Computed values

Cr2SiO4 (Fddd)
functional: DFT-r2SCAN
energy of the lowest non-altermagnetic order relative to the lowest altermagnetic order: -7.0 meV per magnetic atom

Li12Hf5Ni2Cu25 (Amm2)
functional: DFT-r2SCAN
total magnetic moment per atom: 0.00 μB/atom

MnIr2Ga4 (R-3m)
functional: DFT-r2SCAN
cell volume per atom: 15.1 A^3/atom

Hf4Zr3N (C2)
functional: DFT-r2SCAN
ρ_calc: 10.20 g/cm^3
ΔE vs. competing phases: 27 meV/atom
atomisation energy per atom: 6.43 eV atom⁻¹
N(EF): 0.58 per eV per atom

Sc2SiTe5 (P4/mmm)
functional: r²SCAN+rVV10
theoretical bandgap energy: 0.00 eV

(110) zinc-blende BeS surface
functional: DFT-r2SCAN
E_surf: 0.71 J/m^2

NaO2 (Pnnm)
functional: r²SCANh
total magnetic moment per atom: 0.00 μB/atom

Sr3VO5 (P1)
functional: r²SCAN+U
theoretical bandgap energy: 1.14 eV

V2O5 (Pnma), element: Li
functional: DFT-r2SCAN
average binding energy of interstitial Li: 3.50 eV
average open-circuit voltage (OCV) for Li insertion: 3.50 V
relative volume change on filling with lithium: 2.5 %
lithium uptake in atoms per formula unit: 1
decomposition energy after filling with lithium (negative if stable): 12 meV/atom

(01-13) As2Te3 surface (P31)
functional: r²SCAN+rVV10
E_surf: 0.32 J/m^2

BeCN2 (P63cm)
functional: DFT-r2SCAN
ρ_calc: 2.52 g/cm^3
ΔE vs. competing phases: -87 meV/atom
atomisation energy per atom: 5.85 eV atom⁻¹

RbPO3 (R3m)
functional: DFT-r2SCAN
ρ_calc: 2.96 g/cm^3
ΔE vs. competing phases: 272 meV/atom
atomisation energy per atom: 4.71 eV atom⁻¹